Computed values

Crystal; Symmetry; System; Functional; E_form [eV/atom]
ordered RuSe₀.₂₅S₁.₇₅; No. 146; -; DFT (r2SCAN); -0.67
LiGaTe₂; No. 33; -; r²SCAN+rVV10; -0.71
CeCo₂P₂; No. 139; -; DFT (r2SCAN); -1.02
Mg₃In₂AlP₃Se₂S; No. 31; -; r²SCAN+rVV10; -0.94
TiFeIrAl; No. 216; -; DFT (r2SCAN); -0.79
BiScTiO₆; No. 79; -; DFT (r2SCAN); -2.42
Pt4Zn3Al; P4/mmm; -; DFT (r2SCAN); -0.75
Y₆Hf₅N₉; No. 166; -; DFT (r2SCAN); -1.76
Mg6Sb2Te3; I-4m2; -; r²SCAN+rVV10; -0.77
Y2HfS5; Pnma; -; DFT (r2SCAN); -2.17
Y3BiN2; Immm; -; DFT (r2SCAN); -1.59
FeRuGa6; Cmmm; -; DFT (r2SCAN); -0.24
Zn₁₈InZr₂₀N₄₀; No. 1; -; DFT (r2SCAN); -1.09
Sr₁₂Ga₈Al₆O₃₂Te; No. 82; -; DFT (r2SCAN); -2.83
ordered In₀.₂₅Al₀.₇₅N; No. 121; -; DFT (r2SCAN); -1.19
Lu₂InSi₂; No. 55; -; DFT (r2SCAN); -0.64
Y₇InN₇; No. 129; -; DFT (r2SCAN); -1.79
NaPtGa₂; No. 166; -; DFT (r2SCAN); -0.50
ordered Zr₁.₅Ti₀.₅Te; No. 99; -; optB86b-vdW; -0.57
Cs₃Ti₈O₁₆; No. 8; -; DFT (r2SCAN); -3.06
CsCuS4; P212121; -; HSEsol; -0.54
Ta5Nb2Te; P4/nmm; -; DFT (r2SCAN); -0.12
YPtNbO₆; No. 33; -; DFT (r2SCAN); -2.46
ScHf3N4; Pm-3m; -; DFT (LDA); -2.21
Ti₃Os₄Ge; No. 229; -; DFT (r2SCAN); -0.61
BaSrCa2F8; I4/mmm; -; DFT (r2SCAN); -4.19
Ac₄SbSi₂O₈Cl; No. 11; -; r²SCAN+rVV10; -3.31
Sb₄O₄F; No. 8; spin-unpolarized; r²SCAN+rVV10; -1.30
FePt₅I₁₂; No. 119; -; r²SCAN+rVV10; -0.04
ordered Ga₀.₂Al₀.₈As; No. 36; -; r²SCAN+rVV10; -0.56
WOs₃; No. 194; -; DFT (r2SCAN); -0.05
Ti₂BeN; No. 63; -; DFT (PBEsol); -1.08